First-principles data

We ran rev-vdW-DF2 on an ordered monolayer of the alcohol C12H26O (R-OH → RO* + H*, R = dodecyl, H* on a surface anion) on adsorbate-free MgO(100) (4.55 × 10¹⁴ molecules/cm², 2 per cell) (remark: this kind of calculation missed its lab check; such changes were mostly too negative; protons moved, so the layer isn't quite the equation's product) and found that its vacuum level shift ΔE_vac on coating, excluding band bending is 0.03 eV.
When a Ga atom (with a share of the trapped electrons; neighbours O at 1.89, 1.93 and 1.98 Å; nearest metal Ga at 2.54 Å; 1.55 Å from the defect) at an O vacancy (charge 0; the missing O was bonded to 2 Ga and 1 Zn; nearest metals Ga at 1.5 Å, Ga at 1.7 Å, Zn at 2.5 Å, Ga at 3.5 Å and Ga at 3.8 Å) in a-GaZnO (Ga:Zn = 1:1) is calculated with r2SCAN ΔSCF (remark: not checked against measurements; a learned potential made the glass), the Ga 2p BE shift vs. mean Ga BE of the defect-free film is 0.04 eV.
We ran ωB97M-V/SMD//B3LYP-D4 with no outer waters on [La(C3H2O4)2(H2O)7]⁻ dissolved in water (tricapped trigonal prismatic, singlet, ligand bound by 2 carboxyl O; ligand, in any protonation state: malonate) and found that its Wiberg bond order, La–carboxyl O (minimum) is 0.31, its max WBI(La–O_carboxyl) is 0.33, its minimum lanthanum–water Wiberg bond index is 0.21 and its largest Wiberg index between lanthanum and any aqua ligand is 0.25.
When a short-circuited Ag(111)/HfO2(001)/Ag(111) capacitor with a polar Pca2_1 film (single-domain film of 8 cation layers, sharp interfaces, fcc Ag electrodes strained to the film lattice, P relative to cubic fluorite) is calculated with RPBE on r2SCAN+rVV10 geometries (remark: not checked against measurements), the Ez in the film (+z along the out-of-plane polarization) is -0.2 MV/cm.